Computed values

Task: estimate the HSE06+rVV10 on r2SCAN+rVV10 geometries result for a single Mo adatom on freestanding 1H-MoS2 monolayer with a vertical O_S + O_S substitutional pair (where it lands, in a periodic sheet of 81 atoms).
Answer: highest filled level relative to the vacuum (on the atom's side) -5.22 eV and lowest empty level relative to the vacuum (on the atom's side) -4.02 eV

Task: estimate the HSE06+rVV10 on r2SCAN+rVV10 geometries result for one Nb atom on a free-standing 1H-WS2 monolayer with an S tetravacancy, two adjacent sites vacant in both the top and bottom faces (where it lands, in a periodic sheet of 77 atoms).
Answer: highest filled level relative to the vacuum (on the atom's side) -5.20 eV and lowest empty level relative to the vacuum (on the atom's side) -4.39 eV

Task: estimate the HSE06+rVV10 on r2SCAN+rVV10 geometries result for one Al atom on free-standing monolayer 1H-WSe2 with two Se vacancies, one in each face and as close as they can be (where it lands, in a periodic sheet of 79 atoms).
Answer: highest filled level relative to the vacuum (on the atom's side) -5.23 eV and lowest empty level relative to the vacuum (on the atom's side) -4.15 eV

Q: What does r2SCAN+rVV10 give for one Pd atom on free-standing monolayer 1H-WSe2 with one Se vacancy in the upper face (where it lands from above, in a periodic sheet of 80 atoms)?
A: The highest filled level relative to the vacuum (on the atom's side) is -5.26 eV and the lowest empty level relative to the vacuum (on the atom's side) is -3.79 eV.

Q: What does HSE06+rVV10 on r2SCAN+rVV10 geometries give for single Fe atom on freestanding 1H-WS2 monolayer with an S divacancy formed by removing the top and bottom S atoms of one column (where it lands, in a periodic sheet of 79 atoms)?
A: The highest filled level relative to the vacuum (on the atom's side) is -4.85 eV and the lowest empty level relative to the vacuum (on the atom's side) is -4.12 eV.

Task: estimate the r2SCAN+rVV10 result for single Ni atom on suspended single-layer 1T-HfS2 with one V_S in the top face (where it lands from above, in a periodic sheet of 47 atoms).
Answer: highest filled level relative to the vacuum (on the atom's side) -6.63 eV and lowest empty level relative to the vacuum (on the atom's side) -4.93 eV

Q: What does HSE06+rVV10 on r2SCAN+rVV10 geometries give for lone Sb atom on a substrate-free pristine InSe single layer (where it lands, in a periodic sheet of 64 atoms)?
A: The highest filled level relative to the vacuum (on the atom's side) is -5.72 eV and the lowest empty level relative to the vacuum (on the atom's side) is -4.12 eV.

Q: What does HSE06+rVV10 on r2SCAN+rVV10 geometries give for Sn adatom on free-standing 1L 1H-MoS2 with one V_Mo point defect (where it lands, in a periodic sheet of 80 atoms)?
A: The highest filled level relative to the vacuum (on the atom's side) is -5.77 eV and the lowest empty level relative to the vacuum (on the atom's side) is -4.93 eV.

Q: What does r2SCAN+rVV10 give for single V atom on freestanding 1T-PtSe2 monolayer with two Se vacancies at nearest sites on opposite faces (where it lands, in a periodic sheet of 46 atoms)?
A: The highest filled level relative to the vacuum (on the atom's side) is -5.47 eV and the lowest empty level relative to the vacuum (on the atom's side) is -4.62 eV.

Task: estimate the HSE06+rVV10 on r2SCAN+rVV10 geometries result for lone Co atom on a substrate-free pristine InSe single layer (where it lands, in a periodic sheet of 64 atoms).
Answer: highest filled level relative to the vacuum (on the atom's side) -5.29 eV and lowest empty level relative to the vacuum (on the atom's side) -4.15 eV

Q: What does HSE06+rVV10 on r2SCAN+rVV10 geometries give for one Ag atom on free-standing monolayer h-BN with a single B vacancy whose 3 rim atoms are replaced by O (where it lands, in a periodic sheet of 71 atoms)?
A: The highest filled level relative to the vacuum (on the atom's side) is -4.08 eV and the lowest empty level relative to the vacuum (on the atom's side) is -2.51 eV.

Q: What does r2SCAN+rVV10 give for one W atom on a perfect, vacancy-free 1T-HfSe2 ML sheet (freestanding) (where it lands, in a periodic sheet of 48 atoms)?
A: The highest filled level relative to the vacuum (on the atom's side) is -5.51 eV and the lowest empty level relative to the vacuum (on the atom's side) is -4.56 eV.

Task: estimate the HSE06+rVV10 on r2SCAN+rVV10 geometries result for lone Sn atom on a substrate-free pristine InSe single layer (where it lands, in a periodic sheet of 64 atoms).
Answer: highest filled level relative to the vacuum (on the atom's side) -5.19 eV and lowest empty level relative to the vacuum (on the atom's side) -3.78 eV

Task: estimate the HSE06+rVV10 on r2SCAN+rVV10 geometries result for single Li atom on freestanding 1T-PtS2 monolayer with two S vacancies at nearest sites on opposite faces (where it lands, in a periodic sheet of 46 atoms).
Answer: highest filled level relative to the vacuum (on the atom's side) -5.66 eV and lowest empty level relative to the vacuum (on the atom's side) -4.47 eV

Q: What does r2SCAN+rVV10 give for lone palladium atom on a free-standing one-layer 1H-MoS2 membrane with one missing S atom in the top face (where it lands from above, in a periodic sheet of 80 atoms)?
A: The highest filled level relative to the vacuum (on the atom's side) is -6.00 eV and the lowest empty level relative to the vacuum (on the atom's side) is -4.47 eV.

Task: estimate the r2SCAN+rVV10 result for Ir adatom on free-standing 1L 1H-MoTe2 with one V_Mo point defect (where it lands, in a periodic sheet of 62 atoms).
Answer: highest filled level relative to the vacuum (on the atom's side) -4.74 eV and lowest empty level relative to the vacuum (on the atom's side) -4.35 eV

Q: What does HSE06+rVV10 on r2SCAN+rVV10 geometries give for one Cd atom on a perfect, vacancy-free 1T-ZrS2 ML sheet (freestanding) (where it lands, in a periodic sheet of 48 atoms)?
A: The highest filled level relative to the vacuum (on the atom's side) is -5.58 eV and the lowest empty level relative to the vacuum (on the atom's side) is -4.94 eV.

Q: What does HSE06+rVV10 on r2SCAN+rVV10 geometries give for Bi single atom + 2 V_S (adjacent, both top layer) in free-standing 1H-MoS2 monolayer (where it lands from above, in a periodic sheet of 79 atoms)?
A: The highest filled level relative to the vacuum (on the atom's side) is -6.06 eV and the lowest empty level relative to the vacuum (on the atom's side) is -5.30 eV.

Q: What does r2SCAN+rVV10 give for lone Al atom on a substrate-free pristine 1H-WS2 single layer (where it lands, in a periodic sheet of 81 atoms) (remark: the spin state depends on the k-mesh)?
A: The highest filled level relative to the vacuum (on the atom's side) is -3.86 eV and the lowest empty level relative to the vacuum (on the atom's side) is -3.79 eV.

Task: estimate the r2SCAN+rVV10 result for one Sc atom on free-standing monolayer h-BN with a 21.8° tilt boundary of pentagons and heptagons, with B-B bonds (where it lands from above, in a periodic sheet of 96 atoms) (remark: the cell has a second, opposite boundary).
Answer: highest filled level relative to the vacuum (on the atom's side) -3.37 eV and lowest empty level relative to the vacuum (on the atom's side) -2.34 eV

Q: What does HSE06+rVV10 on r2SCAN+rVV10 geometries give for one Rh atom on a free-standing h-BN sheet, one layer thick, with a 21.8° grain boundary built from 5-7 dislocation cores with N-N bonds (where it lands from above, in a periodic sheet of 96 atoms) (remark: the cell has a second, opposite boundary)?
A: The highest filled level relative to the vacuum (on the atom's side) is -4.67 eV and the lowest empty level relative to the vacuum (on the atom's side) is -2.35 eV.

Q: What does r2SCAN+rVV10 give for one V atom on suspended monolayer 1H-MoS2 where the two S atoms of one column are both exchanged for O (where it lands, in a periodic sheet of 81 atoms)?
A: The highest filled level relative to the vacuum (on the atom's side) is -4.96 eV and the lowest empty level relative to the vacuum (on the atom's side) is -4.52 eV.

Q: What does HSE06+rVV10 on r2SCAN+rVV10 geometries give for one W atom on a perfect, vacancy-free 1T-HfS2 ML sheet (freestanding) (where it lands, in a periodic sheet of 48 atoms)?
A: The highest filled level relative to the vacuum (on the atom's side) is -6.04 eV and the lowest empty level relative to the vacuum (on the atom's side) is -4.40 eV.

Q: What does HSE06+rVV10 on r2SCAN+rVV10 geometries give for Al adatom on free-standing 1L 1H-MoTe2 with one V_Mo point defect (where it lands, in a periodic sheet of 62 atoms)?
A: The highest filled level relative to the vacuum (on the atom's side) is -5.32 eV and the lowest empty level relative to the vacuum (on the atom's side) is -4.35 eV.

Q: What does HSE06+rVV10 on r2SCAN+rVV10 geometries give for single Rh atom on freestanding monolayer 1H-MoS2 with an O_S substitutional defect in the upper face (where it lands from above, in a periodic sheet of 81 atoms)?
A: The highest filled level relative to the vacuum (on the atom's side) is -5.52 eV and the lowest empty level relative to the vacuum (on the atom's side) is -4.12 eV.

Task: estimate the r2SCAN+rVV10 result for Ru adatom on free-standing 1L 1H-WSe2 with one V_W point defect (where it lands from above, in a periodic sheet of 80 atoms).
Answer: highest filled level relative to the vacuum (on the atom's side) -4.86 eV and lowest empty level relative to the vacuum (on the atom's side) -4.52 eV

Task: estimate the HSE06+rVV10 on r2SCAN+rVV10 geometries result for one Pd atom on free-standing monolayer 1T-PtS2 with one S vacancy in the upper face (where it lands from above, in a periodic sheet of 47 atoms).
Answer: highest filled level relative to the vacuum (on the atom's side) -6.74 eV and lowest empty level relative to the vacuum (on the atom's side) -4.31 eV

Task: estimate the HSE06+rVV10 on r2SCAN+rVV10 geometries result for Re single atom on free-standing 1L h-BN with a four-atom vacancy cluster (one N plus three neighbours) whose 6 rim atoms are substituted by O (where it lands, in a periodic sheet of 68 atoms).
Answer: highest filled level relative to the vacuum (on the atom's side) -4.21 eV and lowest empty level relative to the vacuum (on the atom's side) -1.61 eV

Task: estimate the HSE06+rVV10 on r2SCAN+rVV10 geometries result for free-standing monolayer 1H-MoS2 at 2% biaxial tension with two S vacancies, one in each face and as close as possible, plus one adsorbed Ni atom (where it lands, in a periodic sheet of 79 atoms).
Answer: highest filled level relative to the vacuum (on the atom's side) -6.09 eV and lowest empty level relative to the vacuum (on the atom's side) -4.65 eV

Task: estimate the HSE06+rVV10 on r2SCAN+rVV10 geometries result for one Co atom on free-standing monolayer 1H-WSe2 with two neighbouring empty Se columns (where it lands, in a periodic sheet of 77 atoms).
Answer: highest filled level relative to the vacuum (on the atom's side) -5.43 eV and lowest empty level relative to the vacuum (on the atom's side) -4.39 eV

Task: estimate the HSE06+rVV10 on r2SCAN+rVV10 geometries result for free-standing monolayer 1H-MoS2 with a 21.8°, Mo-Mo-bonded 5-7 tilt boundary and one adsorbed Pt atom (where it lands, in a periodic sheet of 120 atoms) (remark: the cell has a second, opposite boundary).
Answer: highest filled level relative to the vacuum (on the atom's side) -5.69 eV and lowest empty level relative to the vacuum (on the atom's side) -5.12 eV

Q: What does HSE06+rVV10 on r2SCAN+rVV10 geometries give for Cr single atom on free-standing 1L h-BN with a four-atom vacancy cluster (one N plus three neighbours) whose 6 rim atoms are substituted by O (where it lands, in a periodic sheet of 68 atoms)?
A: The highest filled level relative to the vacuum (on the atom's side) is -3.24 eV and the lowest empty level relative to the vacuum (on the atom's side) is -1.53 eV.